{"compound": "Ag3AsLi3N", "space_group": "No. 156", "method": "DFT-PBEsol", "heat of formation [eV atom⁻¹]": 0.06}